First-principles data

- Si, interstitial Fe atom next to Ga at a substitutional site, charge +1, spin 2, about Cs symmetry, nucleus: Si with 3 Si at 2.35 to 2.37 Å, 1 Ga at 2.44 Å and 1 Fe at 2.81 Å, 2.81 Å from the atom with the most spin: DD-PBE0 on HSE06 geometries ∫(ρ↑ − ρ↓) dV over the atom's Voronoi cell 0.034 electrons